Within PBEsol on r2SCAN+rVV10 geometries, a slab model of the tetragonal Hf0.5Zr0.5O2 (001) surface (P42/nmc, free-standing, 6 cation layers) (alternating Hf/Zr planes, NH replacing O at a coverage of 2 per 26 Å² per side, indexed to a 3.6 × 3.6 × 5.2 Å cell) (remark: not checked against measurements; the bare film is only metastable; it may have no barrier to the lower form; only metastable) is found to have a formation energy per NH replacing one O of the pristine slab, using NH3 and producing H2O (negative if favorable) of 1.083 eV.
Within r2SCAN+rVV10 with HSE06 band edges, Cu_i in stibnite antimony sulfide (at the chemical-potential limit giving the lowest formation energy, Δμ(Cu) = -0.26 eV (elemental reference)) (remark: a lower state may be missing; not checked against measurements) is found to have a formation energy at the VBM for charge state -3 of 5.23 eV and a defect formation enthalpy with the Fermi energy at midgap of 0.35 eV.
gaseous OF (name: oxygen monofluoride) was studied in binary-encounter-Bethe (BEB) theory on G0W0 levels//ωB97X-D3(BJ) (remark: not checked against measurements), where its E(σ_max) for electron-impact ionization equals 116 eV.
Within TASK, an As vacancy near the interface of pseudomorphic In0.5Ga0.5P on GaAs(001) (7.7 Å into the GaAs from interface 1, at a site bonded to 4 Ga) (remark: one site in one model; a metastable level in HSE06; the same calculation in HSE06 missed its lab check) is found to have a thermodynamic charge-state transition energy (+1/0) from the valence band top of GaAs of 0.66 eV and a thermodynamic charge-state transition energy (0/-1) from the valence band top of GaAs of 0.57 eV.
Within r2SCAN meta-GGA, an O atom (bonded to 3 Ga; 3.50 Å from the defect) at an O vacancy holding one H (charge -1; as H on metal; the missing O was bonded to 1 In and 2 Ga; nearest metals In at 1.8 Å, Ga at 2.0 Å, Ga at 2.2 Å, Ga at 3.3 Å and Ga at 3.5 Å) in amorphous In-Ga oxide (In:Ga = 1:5) (remark: not checked against measurements; a learned potential made the glass; metals trap two of the electrons, and in HSE06 such forms are almost never as stable as charge +1; without the cell's charged background, about 0.2 eV higher per unit of positive charge; with the core hole its sign may differ) is found to have an initial-state O 1s core-level binding energy shift relative to the O average in the defect-free film of 0.09 eV and an initial-state oxygen 1s core-electron binding energy minus that of the same atom without the defect of 0.21 eV.
Within harmonic transition-state theory on optB88-vdW//rev-vdW-DF2, Al(CH3)2Cl* dissociation to Al(CH3)2* and Cl* on the Al/Rh-terminated RhAl(110) surface at a preadsorbed PF3 coverage of 3.0 nm⁻² (slab area 1.01 × 10⁻¹⁴ cm² per cell) (remark: the same calculation in rev-vdW-DF2 missed its lab check on clean surfaces' barriers; the saddle has no imaginary mode on a rigid slab; may be too fast, as any rise to the separated fragments isn't counted) is found to have a log10 kf(200 °C) in s⁻¹ of 11.1, a log10 kf(300 °C) in s⁻¹ of 11.4, a log10 kf(400 °C) in s⁻¹ of 11.6 and a log₁₀ of the reaction probability per gas-surface collision at 300 °C, without blocking by the layer of 0.0.
An O atom (bonded to 4 In; 3.74 Å from the defect) at interstitial H (charge +1; as a hydroxyl; nearest metals In at 2.5 Å, Zn at 2.6 Å, In at 2.6 Å, Zn at 2.7 Å and Zn at 2.8 Å) in amorphous mixed oxide of indium, gallium and zinc in the atomic proportions 2:1:3 was studied in r2SCAN meta-GGA (remark: such values missed their lab check; a learned potential made the glass), where its ¹⁷O C_Q equals -1.37 MHz and its EFG asymmetry parameter η equals 0.82.
Within rev-vdW-DF2 with HSE06 band edges, W_i in Ge4 S1 Se3 (space group P-1, triclinic) (ordered compound, μi set to the pure elements) (remark: a lower state may be missing; not checked against measurements) is found to have a defect formation enthalpy with the Fermi energy at midgap of 3.25 eV and a most stable charge state with the Fermi level at midgap of 0.00 e.
An O atom (neighbours Ga at 1.83 Å (which has 4 O), Ga at 1.88 Å (5 O), Ga at 2.03 Å (5 O)) in amorphous Ga2O3 (undefected host, quenched structure no. 5, broadening width 1 eV, energies corrected to reproduce the experimental peak in ZnO) was studied in r2SCAN with a full core hole (remark: not checked against measurements; a learned potential made the glass), where its absolute height of the 1st of 3 peaks in the oxygen K-edge absorption spectrum equals 1.05 Mb, its O K-edge absorption cross section at the 2nd of 3 peaks equals 0.82 Mb and its maximum cross-section of the 3rd of 3 peaks in the O K-edge absorption spectrum equals 0.44 Mb.
the reaction CH3CCH3* → CH3CCH2* + H* on Al-terminated NiAl(100) was studied in r2SCAN+rVV10//rev-vdW-DF2 (remark: the same calculation in rev-vdW-DF2 missed its lab check), where its activation energy from the adsorbed reactant equals 0.97 eV.
An ordered monolayer of the aminosilane C10H17NSi (O-H* + R-SiMe2(NMe2) → O-SiMe2R* + HNMe2, R = phenyl) on hydroxylated rutile SnO2(110), with 4.7 terminal OH and 4.7 bridging OH per nm² (surface density 3.11 molecules per nm², 2 in each cell) was studied in rev-vdW-DF2 (remark: this kind of calculation missed its lab check; sensitive to the slab's thickness; such changes were mostly too negative), where its Φ_coated − Φ_uncoated (step in E_vac at zero band bending) equals -0.35 eV.
the gas-phase formation of Ti(CH3O)Cl3 and CH4 from Ti(CH3)Cl3 and CH3OH by protonolysis was studied in ωB97M-V//ωB97X-D3(BJ), where its ratio of the Eckart tunneling-corrected to the uncorrected rate constant for the highest TS at 100 °C equals 3.5, its ratio of the Eckart tunneling-corrected to the uncorrected rate constant for the highest TS at 200 °C equals 2.1, its ratio of the Eckart tunneling-corrected to the uncorrected rate constant for the highest TS at 300 °C equals 1.6 and its ratio of the Eckart tunneling-corrected to the uncorrected rate constant for the highest TS at 400 °C equals 1.4.
solid Ho(C5H4SiMe3)3 (C5H4SiMe3 has SMILES C[Si](C)(C)c1cc[cH-]c1) (molecular lattice, primitive orthorhombic, sp. gr. Pbca, Z = 8) was studied in rev-vdW-DF2 (remark: this method missed its lab check on differences between like compounds; this functional's sublimation energies depend on the pseudopotentials), where its ΔE_sub (static, no vibrations) equals 156.7 kJ mol⁻¹, its ΔH_sub(298 K) estimated as ΔE_static − 2RT equals 151.7 kJ mol⁻¹, its rigid-molecule static sublimation energy (in-crystal molecular geometry) equals 165.2 kJ mol⁻¹ and its energy of the gas-phase optimised molecule relative to the isolated molecule in its crystal conformation equals -8.6 kJ mol⁻¹.
Within r2SCAN+rVV10 with HSE06 band edges, Te_Se in wurtzite cadmium selenide (space group P63mc, hexagonal) (atoms exchanged with reservoirs of the pure elements) (remark: not checked against measurements) is found to have a defect formation enthalpy with the Fermi energy at midgap of 0.52 eV and a most stable charge state with the Fermi level at midgap of 0.00 e.
An In atom (bonded to 5 O and 1 H; to 5 O without the defect; 1.93 Å from the defect) at an O vacancy holding two H (charge 0; as two H on metals; the missing O was bonded to 3 In; nearest metals In at 1.9 Å, In at 2.3 Å, In at 2.4 Å, Zn at 3.2 Å and Zn at 3.3 Å) in amorphous In-Zn mixed oxide with a molar In-to-Zn ratio of 1:1 was studied in r2SCAN meta-GGA (remark: not checked against measurements; a learned potential made the glass; includes a lasting rearrangement of the glass; with the core hole its sign may differ), where its initial-state In 1s core-level binding energy shift relative to the In average in the defect-free film equals 0.07 eV and its initial-state indium 1s core-electron binding energy minus that of the same atom without the defect equals -0.28 eV.
Er incorporated on the In sublattice in ordered In0.5Al0.5P (space group P-4m2) (with the pure elements as reservoirs) was studied in HSE06 hybrid DFT (remark: the guest's 4f shell is frozen; not checked against measurements), where its defect formation enthalpy with the Fermi energy at midgap equals -1.15 eV, its most stable charge state with the Fermi level at midgap equals 0.00 e and its formation energy at the VBM for charge state 0 equals -1.15 eV.
The Si_B–B_N center in h-boron nitride (at the measured lattice, charge -1, atom: Si with 2 N at 1.69 Å and 1 B at 1.75 Å, part of the defect) was studied in PBEsol ΔSCF on r2SCAN geometries (remark: such values missed their lab check; the frozen core may make Si's shifts 10 to 20% too large), where its Si 2p core-level binding energy shift relative to substitutional Si on the B site in charge state +1 equals -4.11 eV.
the aqueous cleavage of the Sn-O bond of Sn(OH)F2-OSn(OH)3 (a cluster model of SnO2) by water (3 further explicit waters, in pure water, hydrolysis) was studied in ωB97M-V/SMD//B3LYP-D4 (remark: this method missed its lab check; includes the metal's uptake of water; the metal may hold too few waters; forms with a further bridge, which can be much lower, were left out), where its electronic energy change on forming the reactant complex from the isolated reactants equals -207.5 kJ mol⁻¹, its Eel(TS) − ΣE_el(isolated reactants) for Sn–O cleavage equals -154.8 kJ mol⁻¹ and its relative electronic energy of the product complex (separated reactants set to zero) equals -176.7 kJ mol⁻¹.
The V_Ta–O_i center in tantalum metal (Ta) (space group Im-3m, cubic) was studied in r2SCAN meta-GGA, where its defect relaxation volume (216-site supercell) equals -4.1 Å^3, its distance from the point-defect atom to the closest tantalum atom equals 2.11 Å, its d(O–vac) equals 1.55 Å and its Q_Bader(O), defect atom equals -1.38 e.
Within PBEsol + harmonic transition-state theory on rescaled r2SCAN geometries and vibrations, Cl migration by the interstitial mechanism in TiAlN2 (space group I41/amd) (at rest Cl takes a site of N and pushes that atom out, in the fastest direction, within the (001) plane, under 1 bar of Cl2, as if the solution stayed dilute and no compound formed) (remark: not checked against measurements; the small cell strains the interstitial, raising its energy; the small cell strains the saddle, raising its energy; a lower path may have been missed) is found to have a log10 P (permeability in atoms/m/s, T = 100 °C) of -127.4, a log10 P (permeability in atoms/m/s, T = 400 °C) of -63.1 and a log10 P (permeability in atoms/m/s, T = 800 °C) of -33.2.
Within r2SCAN+rVV10//rev-vdW-DF2, NH3 adsorbed on Ir(211) precovered with 1.6 (Cp) per nm² (1.82 nm² cell) (remark: the same calculation in rev-vdW-DF2 missed its lab check on clean surfaces) is found to have an Ead (negative = bound) of -1.35 eV.
The etch step (*N)2(*NH)SiCl + HF(g) → (*N)(*NH)SiClF + *NH (HF breaking the Si-N back bond (to *N)) on (0001) face of beta-Si3N4 bearing 6.0 chlorine atoms and 6.0 NH groups per square nanometer (simulation box with 1.50 nm² in-plane area) was studied in r2SCAN+rVV10 (remark: this method missed its lab check on barriers; a higher saddle may lie on the way), where its activation barrier relative to the adsorbed reactants equals 1.64 eV, its ETS (relative to separated reactants) equals 1.47 eV and its backward activation energy Ea,b equals 1.47 eV.
Within r2SCAN meta-GGA, the V_O–La_Zr center in monoclinic zirconium dioxide (space group P21/c, monoclinic) (charge state +1, at the O site coordinated by 3 Zr at 2.05–2.16 Å) is found to have a Bader partial charge q on one oxygen atom lying 4.6 Å from the defect center of -1.34 e, a Bader partial charge q on one oxygen atom lying 4.7 Å from the defect center of -1.36 e, a Bader partial charge q on one oxygen atom lying 5.0 Å from the defect center of -1.34 e and a Bader partial charge q on one zirconium atom lying 5.1 Å from the defect center of 2.65 e.
Within HSE06 on r2SCAN geometries, GaAs:Ca (F-43m, [Ca] = 1.4×10²¹ cm⁻³, 6.25% of the Ga sublattice) (periodic dopants in the neutral charge state, lattice vectors of the r2SCAN-relaxed undoped host, spin-orbit effects omitted) (remark: not checked against measurements) is found to have a spectral weight of the unfolded band at the Fermi surface of 64 %, a projection of the band onto Ca atoms at the Fermi surface of 4.7 % and a projection of the pristine host band onto the atom the dopant replaces, at the Fermi surface of 1.8 %.